Formula	Case	Theory	Remark	Result
crystalline Ni/amorphous HfSiO₄, with 7 O/nm² at the interface	-	r2SCAN with HSE06 band edges	a learned potential made the glass; doubtful	hole barrier height 2.398 eV
HfSi₂ on top of ZnSe(110)	-	DFT-r2SCAN	-	interfacial energy 0.52 J/m^2
tungsten carbide-type TaN(101̄0) with a Nb(110) overlayer	-	r2SCAN+rVV10	-	interfacial distance 1.78 angstrom
Sc_Ti at the C49-TiSi₂(021)/Si(110) interface	sheet concentration of 1.19×10¹⁴ atoms/cm²	DFT-HSE06	an idealized interface; the same calculation in r2SCAN failed its lab check	n-type SBH 0.55 eV; hole barrier height 0.60 eV
Bi₃Se₄(0001)/Bi(0001) stack	-	r2SCAN+rVV10	-	interfacial work of separation 0.54 J/m^2; shortest interatomic distance across the interface 3.46 angstrom; work function of Bi₃Se₄ minus that of Bi 0.99 eV
TiIr3 on CdTe(110)	-	DFT-r2SCAN	-	interfacial energy 1.02 J/m^2
P4/mmm MnPt(101) on Pna21 BeSiN2(100)	-	r2SCAN+rVV10 with HSE06 band edges	this method failed a lab check: a barrier's change between two metals on one substrate	electron barrier height 3.93 eV; hole barrier height 2.57 eV
Au(111) on IrO2(110) (rutile structure)	-	r2SCAN+rVV10	-	interfacial work of separation 1.68 J/m^2; work of adhesion (capped at twice the metal surface energy) 1.68 J/m^2; interfacial distance 1.70 angstrom